According to ωB97M-V//ωB97X-D3(BJ), the fragmentation of gas-phase Lu(OH)$_3$⁺ to OH⁺ and neutral Lu(OH)$_2$ (remark: not checked against measurements) has a dissociation energy at 0 K of 8.34 eV.
At the ωB97M-V//ωB97X-D3(BJ) level, the dissociation of gas-phase SnH(CF$_3$)⁺ into Sn(CF$_3$)⁺ and H (remark: not checked against measurements) shows a dissociation energy at 0 K of 1.30 eV.
At the ωB97M-V//ωB97X-D3(BJ) level, the gas-phase dissociation Si2H5(NiPr2)⁺ → SiH3SiH2N(CH(CH3)2)CHCH3 + CH3⁺ (parent molecule: (diisopropylamino)disilane) (remark: not checked against measurements) shows a dissociation energy at 0 K of 5.64 eV.
At the ωB97M-V//ωB97X-D3(BJ) level, the dissociation of gas-phase FeBr(CO)$_2$⁺ into Fe(CO)$_2$⁺ and Br (remark: not checked against measurements) shows a dissociation energy at 0 K of 2.22 eV.
According to ωB97M-V//ωB97X-D3(BJ), the fragmentation of gas-phase ZrF(OH)⁺ to OH⁺ and neutral ZrF (remark: not checked against measurements; a ground state's spin is unsure) has a dissociation energy at 0 K of 11.80 eV.
According to ωB97M-V//ωB97X-D3(BJ), the gas-phase dissociation IrMeF⁺ (rearranged) → IrMe⁺ + F (remark: not checked against measurements) has a dissociation energy at 0 K of 3.67 eV.
At the ωB97M-V//ωB97X-D3(BJ) level, the gas-phase dissociation RuMeF⁺ → RuF⁺ + CH3 (remark: not checked against measurements) shows a dissociation energy at 0 K of 2.24 eV.
At the ωB97M-V//ωB97X-D3(BJ) level, the dissociation of gas-phase BCl(NH$_2$)$_2$⁺ into B(NH$_2$)$_2$⁺ and Cl (remark: not checked against measurements) shows a dissociation energy at 0 K of 1.42 eV.
According to ωB97M-V//ωB97X-D3(BJ), the gas-phase dissociation BH2(vinyl)⁺ → BH2⁺ + C2H3 (remark: not checked against measurements) has a dissociation energy at 0 K of 3.38 eV.
At the ωB97M-V//ωB97X-D3(BJ) level, the gas-phase dissociation CFCl2I⁺ → CFClI⁺ + Cl (remark: not checked against measurements) shows a dissociation energy at 0 K of 1.16 eV.
According to ωB97M-V//ωB97X-D3(BJ), the unimolecular decomposition ZrCl$_4$(AsH$_3$)⁻ → Cl + ZrCl$_3$(AsH$_3$)⁻ in vacuum (remark: not checked against measurements) has a dissociation energy at 0 K of 5.00 eV.
At the ωB97M-V//ωB97X-D3(BJ) level, the gas-phase dissociation SiF(NHMe)⁺ → Si(NHMe) + F⁺ (remark: not checked against measurements) shows a dissociation energy at 0 K of 14.70 eV.
At the ωB97M-V//ωB97X-D3(BJ) level, the gas-phase dissociation Ti(NEtMe)2⁻ → Ti(NEtMe)⁻ + NEtMe (remark: not checked against measurements; spin-contaminated) shows a dissociation energy at 0 K of 3.09 eV.
At the ωB97M-V//ωB97X-D3(BJ) level, the unimolecular decomposition WCl(OH)⁻ → OH + WCl⁻ in vacuum (remark: not checked against measurements) shows a dissociation energy at 0 K of 4.74 eV.
At the ωB97M-V//ωB97X-D3(BJ) level, the unimolecular decomposition Ir(CO)(PH$_3$)⁻ → CO + Ir(PH$_3$)⁻ in vacuum (remark: not checked against measurements; unsure, as CCSD(T) disagrees; includes a large, rough spin-orbit shift; a ground state's spin is unsure) shows a dissociation energy at 0 K of 2.65 eV.
At the ωB97M-V//ωB97X-D3(BJ) level, the gas-phase dissociation AlH2(AsH3)⁻ → AlH(AsH3)⁻ (rearranged) + H (remark: not checked against measurements) shows a dissociation energy at 0 K of 1.15 eV.
According to ωB97M-V//ωB97X-D3(BJ), the gas-phase dissociation SiCl2(PMe3)⁺ → SiCl(PMe3) + Cl⁺ (remark: not checked against measurements) has a dissociation energy at 0 K of 10.15 eV.
According to ωB97M-V//ωB97X-D3(BJ), the gas-phase dissociation CoCp(CO)(N2)⁻ → CoCp(CO)⁻ + N2 (remark: not checked against measurements; the double hybrid and the other functionals disagree; spin-contaminated; the ion is at best metastable) has a dissociation energy at 0 K of -0.12 eV.
According to ωB97M-V//ωB97X-D3(BJ), the unimolecular decomposition TaCl$_4$(OCH$_2$CF$_3$)⁻ → Cl + TaCl$_3$(OCH$_2$CF$_3$)⁻ in vacuum (remark: not checked against measurements; far from the other functionals; spin-contaminated) has a dissociation energy at 0 K of 4.38 eV.
At the ωB97M-V//ωB97X-D3(BJ) level, the gas-phase dissociation SnO(OH)⁺ (rearranged) → SnO⁺ + OH (remark: not checked against measurements) shows a dissociation energy at 0 K of 2.70 eV.
According to ωB97M-V//ωB97X-D3(BJ), the gas-phase dissociation C6F14⁻ (much stretched) → CF3CF2CFCF2CF2CF3 + F⁻ (parent molecule: perfluorohexane) (remark: not checked against measurements) has a dissociation energy at 0 K of 1.60 eV.
At the ωB97M-V//ωB97X-D3(BJ) level, the unimolecular decomposition of the free RuF₂(CO) cation to F + RuF(CO)⁺ (remark: not checked against measurements; a ground state's spin is unsure) shows a dissociation energy at 0 K of 3.56 eV.
According to ωB97M-V//ωB97X-D3(BJ), the gas-phase dissociation Ru(CO)4(SMe2)⁺ → Ru(CO)4⁺ + Me2S (remark: not checked against measurements; far from the other functionals) has a dissociation energy at 0 K of 1.58 eV.
At the ωB97M-V//ωB97X-D3(BJ) level, the gas-phase dissociation Mg(iPr)Cl⁻ → Mg(iPr)⁻ + Cl (remark: not checked against measurements) shows a dissociation energy at 0 K of 4.48 eV.
At the ωB97M-V//ωB97X-D3(BJ) level, the gas-phase dissociation Cu(PF3)⁺ → Cu + PF3⁺ (remark: not checked against measurements) shows a dissociation energy at 0 K of 5.30 eV.
According to ωB97M-V//ωB97X-D3(BJ), the gas-phase dissociation HfF3(NMe2)⁺ → HfF2(NMe2) + F⁺ (remark: not checked against measurements; a structure keeps a stray imaginary mode) has a dissociation energy at 0 K of 15.80 eV.
According to ωB97M-V//ωB97X-D3(BJ), gas-phase elimination of the NSi$_2$H$_6$⁻ anion from ZnCl(NSi$_2$H$_6$)⁻ to leave ZnCl (remark: not checked against measurements) has a dissociation energy at 0 K of 1.92 eV.
At the ωB97M-V//ωB97X-D3(BJ) level, the gas-phase dissociation Y(MeCp)2⁺ → Y(MeCp)⁺ + MeCp (remark: not checked against measurements) shows a dissociation energy at 0 K of 4.95 eV.
At the ωB97M-V//ωB97X-D3(BJ) level, the gas-phase dissociation Mo(NtBu)2(NH2)2⁻ → Mo(NtBu)(NH2)2 + NtBu⁻ (remark: not checked against measurements; far from the other functionals; a ground state's spin is unsure) shows a dissociation energy at 0 K of 4.88 eV.
According to ωB97M-V//ωB97X-D3(BJ), the TaCl + F⁺ dissociation channel of isolated TaFCl⁺ (remark: not checked against measurements; includes a large, rough spin-orbit shift; a ground state's spin is unsure) has a dissociation energy at 0 K of 16.03 eV.
At the ωB97M-V//ωB97X-D3(BJ) level, the gas-phase dissociation Mn(iPr-amd)⁺ → Mn + iPr-amd⁺ (rearranged) (iPr-amd: N,N'-diisopropylacetamidinato) (remark: not checked against measurements) shows a dissociation energy at 0 K of 2.34 eV.
At the ωB97M-V//ωB97X-D3(BJ) level, the SiHFBr + Cl⁺ dissociation channel of isolated SiHFClBr⁺ (remark: not checked against measurements) shows a dissociation energy at 0 K of 6.94 eV.